1. stannite-type ZnCu2GeTe4, (001)-plane biaxial strain: +1.6%: optB88-vdW (remark: doubtful) DOS within ~0.2 eV of E_F 0.082 states/eV per atom
2. Co4InGe (space group P-6m2): DFT-PBE DOS within ~0.2 eV of E_F 1.750 states/eV per atom, spin polarisation in the vicinity of the Fermi level -65.72 %, largest atomic spin magnetic moment 1.359 μ_B
3. ZrMoPBr (space group Pmm2): DFT (LDA) DOS within ~0.2 eV of E_F 0.498 states/eV per atom, mean Fermi velocity ⟨v_F⟩ 2.304 10⁵ m/s
4. Li4NbO4 (space group I4/m), +2% biaxial strain in the (001) plane: DFT-PBEsol DOS within ~0.2 eV of E_F 0.029 states/eV per atom, E(ε) − E(0) 3.236 meV/atom, average in-plane normal stress (+ tensile, − compressive) 2.845 GPa
5. Cd2Ca2O3S (space group P4/mmm, No. 123): PBE+D3(BJ) (remark: doubtful) DOS within ~0.2 eV of E_F 0.011 states/eV per atom
6. AuSbTe2 (space group R3m): PBE+D3 DOS within ~0.2 eV of E_F 0.602 states/eV per atom
7. CuIr (space group P4/mmm, No. 123), cell parameters taken from NiCu: DFT-PBE DOS within ~0.2 eV of E_F 1.115 states/eV per atom, mean Fermi velocity ⟨v_F⟩ 4.483 10⁵ m/s
8. WTaC2 (space group P-3m1, No. 164): DFT-r2SCAN DOS within ~0.2 eV of E_F 0.440 states/eV per atom, mean Fermi velocity ⟨v_F⟩ 4.751 10⁵ m/s
9. TaHfC2 (space group P4/mmm, No. 123): LDA (VWN) DOS within ~0.2 eV of E_F 0.278 states/eV per atom, mean Fermi velocity ⟨v_F⟩ 7.775 10⁵ m/s
10. Sn4S5Te2Se, sheet: DFT (LDA) DOS within ~0.2 eV of E_F 0.173 states/eV per atom
11. ReMoSe4 (space group P-6m2, No. 187), pressurized to 3 GPa: PBE+D3(BJ) DOS within ~0.2 eV of E_F 0.496 states/eV per atom
12. NiCo2Pd3Si3 (space group Pm, No. 6), cell parameters taken from Pd3Pt2NiSi3: vdW-DF-C09 DOS within ~0.2 eV of E_F 0.709 states/eV per atom, spin polarisation in the vicinity of the Fermi level -38.15 %, largest atomic spin magnetic moment 0.871 μ_B
13. TaTiGe2 (space group Pmm2, No. 25): WC DOS within ~0.2 eV of E_F 0.472 states/eV per atom, mean Fermi velocity ⟨v_F⟩ 5.797 10⁵ m/s
14. MoSiC2 (space group R3m): PBE+SOC DOS within ~0.2 eV of E_F 0.399 states/eV per atom, mean Fermi velocity ⟨v_F⟩ 3.042 10⁵ m/s
15. AlBNP (space group P3m1, No. 156): PBE+D3(BJ) DOS within ~0.2 eV of E_F 0.210 states/eV per atom
16. Bi2AlGa (space group P3m1, No. 156): DFT-PBEsol (remark: doubtful) DOS within ~0.2 eV of E_F 0.043 states/eV per atom
17. SnTaS3Se, sheet, under an in-plane biaxial strain of -1%: DFT-PBEsol DOS within ~0.2 eV of E_F 0.405 states/eV per atom, E(ε) − E(0) 1.837 meV/atom, average in-plane stress (tensile positive) -0.786 N/m
18. PtNi3Si4 (space group Pm), at 7.5 GPa: DFT-PBEsol DOS within ~0.2 eV of E_F 0.278 states/eV per atom
19. Al4NiCo2Ir (space group Pmmm, No. 47), (001)-plane biaxial strain: -1.5%: DFT-r2SCAN DOS within ~0.2 eV of E_F 0.286 states/eV per atom, spin polarisation in the vicinity of the Fermi level 27.24 %, largest atomic spin magnetic moment 0.755 μ_B
20. Sn2Ag3Pd3 (space group Pmm2, No. 25), [010]–[100] shear strain: +6.75%: DFT-PBE DOS within ~0.2 eV of E_F 0.403 states/eV per atom, E(ε) − E(0) 6.263 meV/atom, stress in shear 1.733 GPa
21. Ag4Zr3Ge2 (space group P-62m, No. 189), (0001)-plane biaxial strain: -3%: rVV10 DOS within ~0.2 eV of E_F 0.388 states/eV per atom
22. Mo3LiO4 (space group Cmmm, No. 65), pressurized to 20 GPa: LAK DOS within ~0.2 eV of E_F 0.442 states/eV per atom
23. PbZnSc2 (space group P4/mmm, No. 123), uniaxial ε_[100] = +4.5%, ε_⊥ = 0: TPSS DOS within ~0.2 eV of E_F 0.706 states/eV per atom, mean Fermi velocity ⟨v_F⟩ 3.145 10⁵ m/s
24. NbW2Hf2N5 (space group Cm, No. 8), cell parameters taken from Hf2Ti2NbN5: DFT-PBE DOS within ~0.2 eV of E_F 0.297 states/eV per atom